PBEsol gives Al3InAs2Sb2 (R3m, #160) a single-crystal elastic constant C13 of 31.90 GPa, a single-crystal elastic constant C33 of 111.0 GPa, a single-crystal elastic constant C44 of 26.65 GPa, a Hill-averaged Poisson ratio of 0.277, an empirical Vickers hardness estimate of 4.560 GPa and a longitudinal sound velocity vl (polycrystalline) of 4.671 km/s.
PBEsol predicts that NiCuAl2 (R3m) has a single-crystal elastic constant C13 of 80.48 GPa, a single-crystal elastic constant C33 of 258.2 GPa, a single-crystal elastic constant C44 of 60.01 GPa, a Hill-averaged Poisson ratio of 0.312, a longitudinal sound velocity vl (polycrystalline) of 5.936 km/s and a vt (polycrystal) of 3.105 km/s.
PBEsol gives GeHfO3 (R3m, #160) a single-crystal elastic constant C13 of 83.00 GPa, a single-crystal elastic constant C33 of 124.8 GPa, a single-crystal elastic constant C44 of 40.92 GPa, a Hill-averaged Poisson ratio of 0.335, a longitudinal sound velocity vl (polycrystalline) of 5.119 km/s and a vt (polycrystal) of 2.548 km/s.
PBEsol gives GaPdNb (I4mm, #107) a single-crystal elastic constant C13 of 156.5 GPa, a single-crystal elastic constant C33 of 251.1 GPa, a single-crystal elastic constant C44 of 111.8 GPa, a Hill-averaged Poisson ratio of 0.319, a longitudinal sound velocity vl (polycrystalline) of 5.441 km/s and a vt (polycrystal) of 2.804 km/s.
PBEsol predicts that Pb4CdSTe4 (R-3m) has a single-crystal elastic constant C13 of 39.17 GPa, a single-crystal elastic constant C33 of 67.72 GPa, a single-crystal elastic constant C44 of 27.37 GPa, a Hill-averaged Poisson ratio of 0.315, a longitudinal sound velocity vl (polycrystalline) of 3.094 km/s and a vt (polycrystal) of 1.609 km/s.
rVV10 gives Ge6SSeTe4 (P3m1, #156) a single-crystal elastic constant C13 of 22.04 GPa, a single-crystal elastic constant C33 of 36.63 GPa, a single-crystal elastic constant C44 of 20.50 GPa and a Hill-averaged Poisson ratio of 0.272.
PBEsol gives CuSr2 (I4/mmm, #139) a single-crystal elastic constant C13 of 10.72 GPa, a single-crystal elastic constant C33 of 37.69 GPa, a single-crystal elastic constant C44 of 11.98 GPa, a Hill-averaged Poisson ratio of 0.259, a longitudinal sound velocity vl (polycrystalline) of 3.091 km/s and a vt (polycrystal) of 1.763 km/s.
r²SCAN predicts that Ir3Cr (P63/mmc, #194) has a single-crystal elastic constant C13 of 157.2 GPa, a single-crystal elastic constant C33 of 598.6 GPa, a single-crystal elastic constant C44 of 128.8 GPa, a maximum spin magnetic moment on a single atom of 1.976 μB, a Hill-averaged Poisson ratio of 0.263 and a longitudinal sound velocity vl (polycrystalline) of 5.339 km/s.